Simulation summary

| formula | space group | system | method | QTAIM atomic charge of Lu in the ground state [e] |
|---|---|---|---|---|
| monoclinic HfO2 | P21/c | F on O's site next to Lu on Hf's site, charge 0, on the O site with 3 Hf at 2.04 to 2.14 Å, atom: Lu with 6 O at 2.13 to 2.31 Å and 1 F at 2.22 Å, part of the defect | DFT (r2SCAN) | 2.22 |